r2SCAN meta-GGA predicts that the fcc Ir Σ9 (114)[1-10] symmetrical tilt grain boundary containing Mn (substituting for Ir, 3.19 solute atoms per nm²) (remark: a lower structure may exist) has a shortest Mn–Mn interatomic distance of 2.72 Å, a closest Mn-Ir approach of 2.74 Å, a q_Bader(Mn solute) of 0.97 e, a GB expansion along the plane normal, referenced to the clean GB of -0.02 Å and a magnetic moment of the Mn solute of 3.98 Bohr magnetons.